DFT results

Fr<sub>2</sub>BiF<sub>6</sub>, film, in (10-11) orientation,, slab thickness of about 8 Å, indexed in the ordered cell, F atoms nearest the surface replaced with Cl; HISS (remark: doubtful); workfunction: 6.92 eV
Hf<sub>2</sub>Au<sub>3</sub>Cu (P4mm, no. 99), (110) surface plane, 9.8 Å thick film; HSE06; workfunction: 4.49 eV
MnSnSe<sub>4</sub>, two-dimensional crystal; HSE06; workfunction: 5.68 eV
Ni<sub>2</sub>Si, film, in (100) orientation,, ca. 8 Å thick, outermost nickel exchanged for palladium; HISS; workfunction: 4.92 eV
Ru<sub>2</sub>CuAl<sub>6</sub> (C2/m, no. 12), (100) surface plane, 4.2 Å thick film; r²SCAN; workfunction: 3.62 eV
Ta2Pt (I4/mmm), (101) surface, 13.7 Å film; r²SCAN; workfunction: 4.30 eV
Ca<sub>6</sub>AuSb<sub>2</sub> (P-62m, no. 189), (10-10) surface plane, 21.3 Å thick film; PBEsol; workfunction: 2.78 eV
LaSb (P4/mmm), (110) surface, 14.6 Å film; optB86b-vdW (remark: doubtful); workfunction: 3.68 eV